Calculated properties

VCa2O4 (Fd-3m) was studied in SOGGA, where its magnetic moment equals 0.1 μ_B/atom.